Computed values

## MgSn5S6 (C2/m)
HSE06 results
mean S-site bond distance (CN = 6): 2.886 Å

## Mg4ZnCdS6 (C2)
HSE06 results
mean S-site bond distance (CN = 6): 2.612 Å

## Li8Se3SO16 (P2)
HSE06 results
mean S-site bond distance (CN = 6): 1.833 Å

## La6Bi3PS2 (C2/m)
r²SCAN results
mean S-site bond distance (CN = 6): 3.069 Å

## Li5AgS4 (C2/m)
r²SCAN results
mean S-site bond distance (CN = 6): 2.444 Å